Formula  Symmetry  System  Functional  Remark  Result
an extra Be atom in hydrogenated amorphous silicon nitride (SiN:H) with 20% H  -  charge 0, mean over cells' lowest sites  HSE06 on r2SCAN geometries  not checked against measurements; the glass is a bond-switching model; the glass settled further in some cells; the guest binds to a flaw of the glass in some cells  insertion energy relative to an isolated Be atom -4.97 eV
HfZrO4  Pc  C on O's site next to W on Hf's site, polar orthorhombic phase, Hf and Zr in alternate (001) planes, charge -1, spin 1/2, on the O site with 1 Hf and 2 Zr at a mean 2.11 Å, about C1 symmetry, nucleus: Zr with 6 O at 2.05 to 2.25 Å and 1 C at 2.22 Å, 3.17 Å from the atom with the most spin  hybrid DFT (HSE06)  hardly checked against measurements for such a metal; the isotropic part lacks core polarization  anisotropic component (A∥ − A_iso)/2 of the ⁹¹Zr hyperfine tensor 1.13 MHz
amorphous silicon oxycarbide with 9% C and no H (modelled as Si42C10O64)  -  reaction Si-C + H2S → Si-SH + H-C of one molecule with one Si-C bond, at one 1.93 Å bond picked as typical, with the attacked Si bonded to 2 O and 2 C, and the leaving C to 4 Si at angles of 108°, 111° and 127° to the bond  r2SCAN+rVV10  this method missed its lab check on reaction energies; the glass is a bond-switching model  reaction free energy ΔG (T = 25 °C, p = 1 bar for each gas) 1.29 eV; reaction free energy ΔG (T = 400 °C, p = 1 bar for each gas) 1.98 eV; reaction free energy ΔG (T = 900 °C, p = 1 bar for each gas) 2.87 eV
alpha-Al2O3  R-3c  C on O's site next to Cl on O's site, charge 0, spin 1/2, about C1 symmetry, nucleus: Al with 5 O at 1.78 to 2.03 Å and 1 Cl at 2.28 Å, 4.86 Å from the atom with the most spin  DD-PBE0 on HSE06 geometries  the sign means little, as η is near 1  ²⁷Al quadrupolar coupling constant 5.08 MHz
F-for-O substitution in amorphous In-Zn oxide with 1 In to every 5 Zn  -  site: O, original coordination: 4 Zn (1.93, 1.99, 2.04, 2.07 Å)  hybrid DFT (HSE06)  a learned potential made the glass; not checked against measurements; one site in one model  energy of reaction of ½F2 with the oxygen vacancy of charge 0 to give a filled site of charge +1 (Fermi level at the bottom of the conduction band, negative if energetically favourable) -5.47 eV; energy of reaction of ½F2 with the oxygen vacancy of charge +2 to give a filled site of charge +1 (Fermi level at the bottom of the conduction band, negative if energetically favourable) -4.59 eV
distorted form of the adsorbate-free c-TaN(100) surface  -  surface Ta atom (bonded to 5 N, and to O of the adsorbate; 0.4 Å below the adsorbate-free surface's top heavy atom; one of 2 alike) beside intact adsorbed O3, adsorbate coverage of 0.65 per nm²  r2SCAN on r2SCAN+rVV10 geometries  the thin slab distorts; the surface is metastable, as it has a lower form; at best metastable, as a reacted form is lower  atoms-in-molecules (AIM) charge on Ta in the ground state 2.04 e; Bader charge of Ta with the core hole (hole charge included) 1.58 e
cubic metallic rhodium  Fm-3m, No. 225  (111) cleavage with Ca replacing Rh atoms at the fracture plane, 4.0 Ca atoms/nm² (1 per 4 primitive surface cells), charge-neutral supercell, cleaved between atomic layers 2.19 Å apart  DFT (r2SCAN)  this method missed its lab check; r2SCAN probably overstates the clean faces' magnetism  E_seg per Ca atom (bulk → relaxed cleavage surface, negative values weaken cohesion) -1.87 eV; relative shift of the relaxed separation work from the pure-crystal value -26.3 %
decomposition of surface-bound Ir(CH2CHCH2)(CO)3 to surface-bound Ir(CH2CHCH)(CO)3 and H on Ir(111) with 7.4 coadsorbed O atoms per nm²  -  cell cross-section 1.61 nm^2  optB88-vdW//rev-vdW-DF2  the same calculation in rev-vdW-DF2 missed its lab check on clean surfaces' barriers; a ligand is bound by another atom than usual; an adsorbed state may be short-lived; the barrier may be far too high, as the path may not begin at the reactant's lowest pose  intrinsic activation energy of the surface step, from the adsorbed reactant 1.44 eV
amorphous In-Ga-Zn-O (In:Ga:Zn = 3:2:1)  -  O atom (bonded to 3 In and 1 Ga; to 2 In and 1 Ga without the defect; 3.63 Å from the defect) at interstitial H (charge -1; as H on metal; nearest metals In at 1.8 Å, In at 2.2 Å, Zn at 2.8 Å, In at 3.2 Å and Ga at 3.4 Å)  LAK on r2SCAN geometries  such values missed their lab check; a learned potential made the glass; usually not the lowest form at this charge  C_Q(¹⁷O) -3.08 MHz
aluminum nitride  -  Zr_Al defect, charge 0, spin 1/2, about Cs symmetry, nucleus: Zr with 5 N at 2.06 to 2.74 Å, part of the defect and with the most spin  hybrid DFT (HSE06)  hardly checked against measurements for such a metal; much of the isotropic part may be the PAW potential's error; the isotropic part is numerically unsure by about 3 MHz; the orbital term is left out, and may be large; the isotropic part lacks core polarization  smallest-magnitude principal value of the ⁹¹Zr hyperfine tensor 63.0 MHz; ⁹¹Zr hyperfine interaction tensor eigenvalue of second-largest magnitude 78.1 MHz; A(⁹¹Zr) principal value (largest in magnitude) 127 MHz
tetragonal titanium trialuminide  I4/mmm, No. 139  P_i defect, preferred site, P with 5 Al and 4 Ti as neighbors, host Al displaced from regular lattice positions  DFT (r2SCAN)  -  nearest P–Al separation 2.27 Å; nearest P–Ti separation 2.81 Å; distance from P to the nearest ideal Al lattice site (vacant) 1.20 Å
a single Zn adatom at a B step (with a triangular microfacet) of Ti(0001)  -  -  RPBE  -  relative energy of the lower-edge step site (terrace = 0) -0.314 eV
zinc-blende GeSi  -  Co_Ge defect, ordered host, 1×10²⁰ defects per cm³ in charge state 0, spin 2S = 1  PBEsol (partly with r2SCAN force constants) + T-matrix and Boltzmann transport  the same calculation in r2SCAN missed its lab check; leaves out scattering by the defect's spin or reorientation; rough, as its electronic state depends on the k-points; the real, disordered material conducts heat much less well  mean phonon-defect scattering rate τ⁻¹ at 0.5 THz from the force-constant perturbation VK alone 0.27 ns⁻¹; mean phonon-defect scattering rate τ⁻¹ at 1 THz from the force-constant perturbation VK alone 8.0 ns⁻¹; mean phonon-defect scattering rate τ⁻¹ at 1.5 THz from the force-constant perturbation VK alone 210 ns⁻¹; mean phonon-defect scattering rate τ⁻¹ at 2 THz from the force-constant perturbation VK alone 90 ns⁻¹; mean phonon-defect scattering rate τ⁻¹ at 3 THz from the force-constant perturbation VK alone 83 ns⁻¹; mean phonon-defect scattering rate τ⁻¹ at 4 THz from the force-constant perturbation VK alone 73 ns⁻¹
amorphous In-Ga-Zn-O (In:Ga:Zn = 5:1:6)  -  Zn atom (bonded to 3 O; to 4 O without the defect; 2.68 Å from the defect) at an O vacancy (charge 0; the missing O was bonded to 1 In and 3 Zn; nearest metals In at 1.8 Å, Zn at 1.9 Å, Zn at 2.1 Å, Zn at 2.7 Å and Zn at 3.7 Å)  LAK on r2SCAN geometries  such values missed their lab check; a learned potential made the glass  ⁶⁷Zn quadrupole coupling C_Q (eQV_zz/h) 55.1 MHz
rhombohedral indium gallium zinc oxide  R3m, No. 160  Ce_Zn defect, ordered approximant, 1e20 defects/cc, each with charge +2, excl. free-carrier scattering, directional avg.  PBEsol (partly with r2SCAN force constants) + T-matrix and Boltzmann transport  the same calculation in r2SCAN missed its lab check on dopants that give free carriers; the defect's scattering is probably a little low; the real, disordered material conducts heat much less well  κ_lat at room temperature with boundary scattering (L = 20 nm) 4.39 W/m·K; κ_lat at room temperature with boundary scattering (L = 100 nm) 6.55 W/m·K; κ_lat at room temperature with boundary scattering (L = 1000 nm) 9.39 W/m·K
the gas-phase dissociative ionization e⁻ + SeCl(OtBu) → SeCl⁺ + OtBu + 2 e⁻  -  -  PBE0-D3(BJ)//ωB97X-D3(BJ)  not checked against measurements  thermochemical threshold Eth(0 K) 11.58 eV
3C-silicon carbide  -  Ag_Si defect, 3C polytype, charge +1, spin 1, about C3v symmetry, nucleus: Ag with 4 C at 2.13 to 2.14 Å, part of the defect, 2.13 Å from the atom with the most spin  PBEsol on HSE06 geometries  transition-metal guests' couplings missed their lab check; the orbital term is left out, and may be large  anisotropic ¹⁰⁷Ag hyperfine constant b (A∥ = a + 2b) 9.75 MHz
amorphous In-Zn-O with In:Zn = 5:1  -  O atom (bonded to 4 In; 2.46 Å from the defect) at an O vacancy holding one H (charge +1; as H on metal; the missing O was bonded to 4 In; nearest metals In at 2.0 Å, In at 2.4 Å, In at 2.4 Å, In at 2.9 Å and In at 3.4 Å)  DFT (r2SCAN)  not checked against measurements; a learned potential made the glass; without the cell's charged background, about 0.2 eV higher per unit of positive charge; with the core hole its sign may differ  O 1s binding energy shift without final-state effects, relative to the O average in the defect-free film 0.08 eV; initial-state ΔBE(O 1s) vs. the same atom without the defect 0.18 eV
diffusion of the pair of substitutional Cu and a vacancy on Ti sites along the Σ11 (113)[1-10] symmetric tilt grain boundary in rock-salt TiN  -  -  DFT (r2SCAN)  not checked against measurements  migration energy barrier in the [1-10] direction 1.93 eV; migration energy barrier in the [33-2] direction 2.48 eV; lowest activation energy for migration along the boundary minus that in the bulk -0.98 eV; migration barrier in the easiest direction minus the bulk's, plus the segregation energy -3.07 eV
wurtzite beryllia  -  Ag_i defect  G₀W₀@r2SCAN + r2SCAN relaxation energies  a lower state may be missing; the guest may have taken a host atom's site; less sure for a partly filled d or f shell; the carriers may be the host's own; the host's gap may be too narrow; not converged with the cell's size; not checked against measurements  transition level ε(+1/0) measured from the VBM 7.45 eV; transition level ε(0/−1) measured from the VBM 8.01 eV
HCHO(ads) → CH2(ads) + O(ads) on Mo(110) at a CO precoverage of 12.5 nm⁻²  -  cell cross-section 1.12 nm^2  RPBE//rev-vdW-DF2  not checked against measurements  ΔE of reaction with adsorbates at infinite separation -1.03 eV
regular Si atom (as a self-trapping site) near the interface of SiO2 on the polar faces of 4H-SiC (model 3)  -  C-face (000-1) 4H-SiC/a-SiO2 interface 2, site 1.9 Å into the SiO2, bonded to 4 O  DFT (r2SCAN)  one site in one model; shallow levels aren't counted  equilibrium defect charge for any Fermi-level position in the band gap of 4H-SiC 0.00 e
amorphous In-Ga-O with In:Ga = 2:1  -  O atom (bonded to 3 Ga; 2.66 Å from the defect) at an O vacancy holding two H (charge +2; as one H on metal and a hydroxyl; the missing O was bonded to 2 In and 2 Ga; nearest metals Ga at 1.8 Å, Ga at 1.9 Å, In at 2.7 Å, In at 3.2 Å and Ga at 3.5 Å)  DFT (r2SCAN)  such values missed their lab check; a learned potential made the glass; includes a lasting rearrangement of the glass  C_Q(¹⁷O) 5.39 MHz; EFG asymmetry parameter η 0.21
amorphous In-Ga-Zn oxide (In:Ga:Zn = 10:1:1)  -  In atom (bonded to 6 O; 3.83 Å from the defect) at an O vacancy holding one H (charge +1; as H on metal; the missing O was bonded to 1 In, 1 Ga and 1 Zn; nearest metals Ga at 1.8 Å, Zn at 2.0 Å, In at 2.2 Å, In at 3.3 Å and In at 3.7 Å)  LAK on r2SCAN geometries  such values missed their lab check, which had only other elements; a learned potential made the glass; the structure isn't a minimum in HSE06  ¹¹⁵In nuclear quadrupole coupling constant (C_Q) -319 MHz